LaBi2F11 [Ibam] by DFT-r2SCAN -> ε_2^inter(0.5 eV) 17, ε_2^inter(0.75 eV) 8.4, ε_2^inter(1 eV) 5.2, ε_2^inter(1.25 eV) 0.65, ε_2^inter(1.5 eV) 0.16, ε_2^inter(2 eV) 0.00
Ca₃Ga₂Sn₂ [#12] by DFT-r2SCAN -> optical dielectric constant (real part, 633 nm) 3.6, imaginary part of the dielectric function at 633 nm 17
MgZn₂Zr [#123] by DFT-r2SCAN -> Drude plasma frequency 5.05 eV, r.m.s. Fermi speed 6.82 ×10⁵ m/s, ρλ 13.5 ×10⁻¹⁶ Ω m², lowest Drude plasma frequency 3.76 eV, maximum plasma frequency 6.96 eV, ρ_0λ along the best axis 7.51 ×10⁻¹⁶ Ω m²
PbTiWO6 [P-31c] by DFT-r2SCAN -> ab-plane hole mass 0.71 m₀, hole effective mass along the c axis 0.57 m₀
F₈Hg₂Ir [#12] by DFT-r2SCAN -> total magnetic moment per atom 0.1 μ_B/atom
As₂HoO₂TbZn₂ [#99] by r2SCAN shifted to the HSE06 gap -> refractive index at 589 nm (E ⊥ c) 3.50, index of refraction along c at a wavelength of 589 nm 3.17
Ho2Te5 [Cmcm] by r2SCAN+rVV10 -> reflectance at 450 nm 32 %, reflectance at 550 nm 32 %, reflectance at 633 nm 55 %, reflectance at 650 nm 57 %
AuCa₄Cu [#15] by DFT-r2SCAN -> volume per atom 30 Å3/atom
Hf3Ir2Sn3 [P-62m] by DFT-r2SCAN -> average Bader charge of Hf 1.61 e, average Bader charge of Ir -1.81 e, average Bader charge of Sn -0.40 e
Ca₃O₈Ta₂ [#15] by DFT-r2SCAN -> C11 140 GPa, C12 90.0 GPa, C13 98.8 GPa, C22 191 GPa, C23 78.2 GPa, C33 134 GPa
MnPt₂Ta [#123] by DFT-r2SCAN -> Drude plasma frequency 4.24 eV, r.m.s. Fermi speed 6.23 ×10⁵ m/s, ρλ 19.0 ×10⁻¹⁶ Ω m², lowest Drude plasma frequency 4.02 eV, maximum plasma frequency 4.66 eV, ρ_0λ along the best axis 17.8 ×10⁻¹⁶ Ω m²
CoPd [#51] by DFT-r2SCAN -> net magnetization 1.07 T, spin polarization of the density of states at the Fermi level -61 % [experimental value: CoPd (phase not stated): saturation moment per atom 1.16 μB]